{"compound": "Ag₇Cu", "space_group": "#139", "method": "DFT-PBEsol", "stiffness matrix element C44 [GPa]": 55.62, "Voigt-Reuss-Hill Poisson ratio ν_VRH": 0.367, "polycrystalline longitudinal sound velocity [km s⁻¹]": 4.022, "polycrystalline shear wave velocity [km s⁻¹]": 1.845, "Debye temperature derived from elastic moduli [K]": 245.5}
{"compound": "AlAsGa₂N₂", "space_group": "#156", "method": "PET-MAD-S 1.6 (machine-learned potential)", "stiffness matrix element C44 [GPa]": 61.67, "Voigt-Reuss-Hill Poisson ratio ν_VRH": 0.305, "Vickers hardness predicted by an empirical model [GPa]": 8.782, "polycrystalline longitudinal sound velocity [km s⁻¹]": 6.294, "polycrystalline shear wave velocity [km s⁻¹]": 3.330, "Debye temperature derived from elastic moduli [K]": 457.5}
{"compound": "F₂O₆P₂Te", "space_group": "#147", "method": "SevenNet-l3i5+D3(BJ) (machine-learned potential)", "stiffness matrix element C44 [GPa]": 15.70, "Voigt-Reuss-Hill Poisson ratio ν_VRH": 0.206}
{"compound": "CuLaS₃", "space_group": "#167", "method": "MACE-MPA-0 (machine-learned potential)", "stiffness matrix element C44 [GPa]": 11.76, "highest Γ-point phonon frequency of the simulation cell [1/cm]": 295.9, "Voigt-Reuss-Hill Poisson ratio ν_VRH": 0.434, "polycrystalline longitudinal sound velocity [km s⁻¹]": 4.610, "polycrystalline shear wave velocity [km s⁻¹]": 1.578, "Debye temperature derived from elastic moduli [K]": 198.1}
{"compound": "Co5Si", "space_group": "P-3m1", "method": "MACE-MPA-0 (machine-learned potential)", "stiffness matrix element C44 [GPa]": 55.10, "Voigt-Reuss-Hill Poisson ratio ν_VRH": 0.389, "polycrystalline longitudinal sound velocity [km s⁻¹]": 5.998, "polycrystalline shear wave velocity [km s⁻¹]": 2.558, "Debye temperature derived from elastic moduli [K]": 388.6}
{"compound": "IrNi", "space_group": "I41/amd", "method": "SevenNet-0 (machine-learned potential)", "stiffness matrix element C44 [GPa]": 91.62, "Voigt-Reuss-Hill Poisson ratio ν_VRH": 0.412, "polycrystalline longitudinal sound velocity [km s⁻¹]": 4.612, "polycrystalline shear wave velocity [km s⁻¹]": 1.782, "Debye temperature derived from elastic moduli [K]": 257.9}
{"compound": "Mn₂Sn", "space_group": "#189", "method": "MACE-MPA-0 (machine-learned potential)", "stiffness matrix element C44 [GPa]": 37.41, "Voigt-Reuss-Hill Poisson ratio ν_VRH": 0.322, "polycrystalline longitudinal sound velocity [km s⁻¹]": 4.102, "polycrystalline shear wave velocity [km s⁻¹]": 2.103, "Debye temperature derived from elastic moduli [K]": 275.3}
{"compound": "In₂Mg₃Pt₂", "space_group": "#166", "method": "PET-OMat-S (machine-learned potential)", "stiffness matrix element C44 [GPa]": 19.90, "Voigt-Reuss-Hill Poisson ratio ν_VRH": 0.384, "polycrystalline longitudinal sound velocity [km s⁻¹]": 3.676, "polycrystalline shear wave velocity [km s⁻¹]": 1.597, "Debye temperature derived from elastic moduli [K]": 199.1}
{"compound": "MnNi₅PdPt", "space_group": "#123", "method": "PET-OMat-S (machine-learned potential)", "stiffness matrix element C44 [GPa]": 113.2, "Voigt-Reuss-Hill Poisson ratio ν_VRH": 0.307, "polycrystalline longitudinal sound velocity [km s⁻¹]": 5.134, "polycrystalline shear wave velocity [km s⁻¹]": 2.710, "Debye temperature derived from elastic moduli [K]": 390.7}
{"compound": "NaScTe₂", "space_group": "#166", "method": "PET-OMat-S (machine-learned potential)", "stiffness matrix element C44 [GPa]": 16.63, "Voigt-Reuss-Hill Poisson ratio ν_VRH": 0.257, "polycrystalline longitudinal sound velocity [km s⁻¹]": 3.527, "polycrystalline shear wave velocity [km s⁻¹]": 2.017, "Debye temperature derived from elastic moduli [K]": 216.1}
{"compound": "Bi₂LaY", "space_group": "#123", "method": "PET-OMat-S (machine-learned potential)", "stiffness matrix element C44 [GPa]": 13.63, "Voigt-Reuss-Hill Poisson ratio ν_VRH": 0.288, "polycrystalline longitudinal sound velocity [km s⁻¹]": 3.199, "polycrystalline shear wave velocity [km s⁻¹]": 1.746, "Debye temperature derived from elastic moduli [K]": 178.1}
{"compound": "KMnF2Cl2", "space_group": "P4/mmm", "method": "MACE-MPA-0 (machine-learned potential)", "stiffness matrix element C44 [GPa]": 17.18, "Voigt-Reuss-Hill Poisson ratio ν_VRH": 0.233, "polycrystalline longitudinal sound velocity [km s⁻¹]": 5.308, "polycrystalline shear wave velocity [km s⁻¹]": 3.134, "Debye temperature derived from elastic moduli [K]": 369.4}
{"compound": "AuC₂SbTa₄", "space_group": "#187", "method": "PET-MAD-S 1.6 (machine-learned potential)", "stiffness matrix element C44 [GPa]": 59.70, "Voigt-Reuss-Hill Poisson ratio ν_VRH": 0.348, "polycrystalline longitudinal sound velocity [km s⁻¹]": 4.351, "polycrystalline shear wave velocity [km s⁻¹]": 2.101, "Debye temperature derived from elastic moduli [K]": 284.1}
{"compound": "LuIn2", "space_group": "P6/mmm", "method": "MACE-MPA-0 (machine-learned potential)", "stiffness matrix element C44 [GPa]": 34.95, "Voigt-Reuss-Hill Poisson ratio ν_VRH": 0.319, "polycrystalline longitudinal sound velocity [km s⁻¹]": 3.025, "polycrystalline shear wave velocity [km s⁻¹]": 1.560, "Debye temperature derived from elastic moduli [K]": 177.9}
{"compound": "zinc nitride", "space_group": "#194", "method": "DFT-PBEsol", "stiffness matrix element C44 [GPa]": 57.10, "Voigt-Reuss-Hill Poisson ratio ν_VRH": 0.322, "polycrystalline longitudinal sound velocity [km s⁻¹]": 6.006, "polycrystalline shear wave velocity [km s⁻¹]": 3.076, "Debye temperature derived from elastic moduli [K]": 453.4}
{"compound": "Mn₂PdTa₃", "space_group": "#123", "method": "MACE-MPA-0 (machine-learned potential)", "stiffness matrix element C44 [GPa]": 68.22, "Voigt-Reuss-Hill Poisson ratio ν_VRH": 0.342, "polycrystalline longitudinal sound velocity [km s⁻¹]": 4.691, "polycrystalline shear wave velocity [km s⁻¹]": 2.298, "Debye temperature derived from elastic moduli [K]": 310.1}
{"compound": "Al₄CoIr₂Ni", "space_group": "#123", "method": "MACE-MPA-0 (machine-learned potential)", "stiffness matrix element C44 [GPa]": 120.2, "Voigt-Reuss-Hill Poisson ratio ν_VRH": 0.296, "polycrystalline longitudinal sound velocity [km s⁻¹]": 5.937, "polycrystalline shear wave velocity [km s⁻¹]": 3.198, "Debye temperature derived from elastic moduli [K]": 454.3}
{"compound": "Zn2SnGeO6", "space_group": "R3", "method": "rigid-ion Morse (force field)", "stiffness matrix element C44 [GPa]": 105.8, "Voigt-Reuss-Hill Poisson ratio ν_VRH": 0.279, "polycrystalline longitudinal sound velocity [km s⁻¹]": 7.228, "polycrystalline shear wave velocity [km s⁻¹]": 4.002, "Debye temperature derived from elastic moduli [K]": 611.8}
{"compound": "Li2CdSn", "space_group": "Fm-3m", "method": "DFT (LDA)", "stiffness matrix element C44 [GPa]": 51.57, "Voigt-Reuss-Hill Poisson ratio ν_VRH": 0.275}
{"compound": "gadolinium fluoride", "space_group": "#176", "method": "DFT-r2SCAN", "stiffness matrix element C44 [GPa]": 49.02, "largest single-site spin moment (m_max) [μB]": 6.882, "Voigt-Reuss-Hill Poisson ratio ν_VRH": 0.293, "polycrystalline longitudinal sound velocity [km s⁻¹]": 4.263, "polycrystalline shear wave velocity [km s⁻¹]": 2.305, "Debye temperature derived from elastic moduli [K]": 316.9}
{"compound": "In5N2As2Sb", "space_group": "R3m", "method": "PET-MAD-S 1.6 (machine-learned potential)", "stiffness matrix element C44 [GPa]": 18.51, "Voigt-Reuss-Hill Poisson ratio ν_VRH": 0.348, "polycrystalline longitudinal sound velocity [km s⁻¹]": 4.005, "polycrystalline shear wave velocity [km s⁻¹]": 1.934, "Debye temperature derived from elastic moduli [K]": 224.9}
{"compound": "LuMg₅", "space_group": "#123", "method": "PET-MAD-S 1.6 (machine-learned potential)", "stiffness matrix element C44 [GPa]": 44.52, "Voigt-Reuss-Hill Poisson ratio ν_VRH": 0.304, "polycrystalline longitudinal sound velocity [km s⁻¹]": 4.303, "polycrystalline shear wave velocity [km s⁻¹]": 2.284, "Debye temperature derived from elastic moduli [K]": 264.8}
{"compound": "HgZn3Se3Te", "space_group": "P3m1", "method": "Stillinger-Weber (force field)", "stiffness matrix element C44 [GPa]": 20.63, "Voigt-Reuss-Hill Poisson ratio ν_VRH": 0.336, "polycrystalline longitudinal sound velocity [km s⁻¹]": 3.982, "polycrystalline shear wave velocity [km s⁻¹]": 1.980, "Debye temperature derived from elastic moduli [K]": 225.8}
{"compound": "Bi₄CuIn₂Pd", "space_group": "#156", "method": "PET-OMat-S (machine-learned potential)", "stiffness matrix element C44 [GPa]": 6.74, "Voigt-Reuss-Hill Poisson ratio ν_VRH": 0.417, "polycrystalline longitudinal sound velocity [km s⁻¹]": 2.577, "polycrystalline shear wave velocity [km s⁻¹]": 0.972, "Debye temperature derived from elastic moduli [K]": 108.7}